Calculated properties

| Formula | Space group | Theory | V/N [A^3/atom] |
|---|---|---|---|
| In₈PtLa₂ | P4/mmm, #123 | DFT (r2SCAN) | 25.5 |
| CdYbP₂O₇ | P-1, #2 | DFT (r2SCAN) | 12.2 |
| RbHgTlTe | F-43m | r2SCAN+rVV10 | 34.6 |
| AuPt₃Y₂Si₄ | P-4m2, #115 | DFT (r2SCAN) | 17.5 |
| Ga₃Pt₁₂Fe | P4/mmm, #123 | DFT (r2SCAN) | 14.9 |
| GaNiMnCr | F-43m, #216 | DFT (r2SCAN) | 12.8 |
| Pt₂Rh₄Hf₂B | I4/mmm, #139 | DFT (r2SCAN) | 14.5 |
| Y₈AsP₄S₃ | R-3m, #166 | DFT (r2SCAN) | 22.5 |